{"compound": "TaCoSn", "space_group": "P-62m", "method": "r2SCAN meta-GGA", "density [g/cm³]": 12.32, "mean distance to the nearest neighbour [Å]": 2.556, "lattice constant a [Å]": 6.690, "lattice constant c [Å]": 3.740, "mean distance from the Ta site to its 11 nearest neighbours [Å]": 2.874}
{"compound": "Lu₃NiGa₂Ge₃", "space_group": "P-62m", "method": "r2SCAN meta-GGA", "density [g/cm³]": 9.456, "mean distance to the nearest neighbour [Å]": 2.647, "lattice constant a [Å]": 6.873, "lattice constant c [Å]": 4.039, "mean distance from the Ge site to its 6 nearest neighbours [Å]": 2.734}